[HSE12s] MgAg5Al4 (P4/mmm): calculated band-gap energy = 0.00 eV
[SevenNet-0 (machine-learned potential)] Cu2TiSeTe2 (Cmc2_1): cell volume per atom = 22.2 Å³ per atom
[r²SCAN+SOC] Nb7Ru (Im-3m), +1.5% uniaxial deformation along [001]: DOS near E_F (about ±0.2 eV) = 1.079 states/eV per atom, E_strain = 2.294 meV per atom, uniaxial stress (+ tensile, − compressive) = 2.963 GPa
[r2SCAN] RaMnSeO6 (P312), P = 6 GPa: calculated band-gap energy = 1.63 eV
[MACE-MPA-0 (machine-learned potential)] TiTaNb3 (Fmm2): formation energy = 0.02 eV atom⁻¹
[WC] BaRhIrSn2 (I-4m2): DOS near E_F (about ±0.2 eV) = 0.446 states/eV per atom
[HSE06] RuCu3Al6 (P3m1): calculated band-gap energy = 0.00 eV
[HSE06+D3(BJ)] Re2VS4Te2 (P3m1): total magnetic moment per atom = 0.22 μB per atom
[PET-MAD-S 1.6 (machine-learned potential)] Al3Y3AgCuCd (P-6): elastic modulus C44 = 57.81 GPa, Voigt-Reuss-Hill Poisson ratio ν_VRH = 0.277, longitudinal acoustic velocity (polycrystalline average) = 4.672 km s⁻¹, transverse acoustic velocity v_T in polycrystalline form = 2.597 km s⁻¹, Debye temperature (elastic) = 311.4 K
[PBEsol] TiNbRu3Al3 (Pmm2): formation energy = -0.37 eV atom⁻¹
[rVV10] C18H10Cl2O2Se2 (P-1), P = 2 GPa: conduction-band effective mass = 3.82 m0
[HSE06] Mo2SSe2Te (P3m1), +2% biaxial strain parallel to (0001): calculated smallest valence-to-conduction band gap at the same k-point = 0.803 eV